formula & space group & case & method & extinction ratio of the wire grid at 365 nm [dB] & wire-grid transmission for the passed polarisation at 365 nm [%] \\
\hline
Hf2CoRhSb2 & I-42d & gap: G0W0, wavelength: 365, period: 100, width: 30, height: 150 & Meep, on r2SCAN with the gap of G0W0 from r2SCAN & 50.8 & 53 \\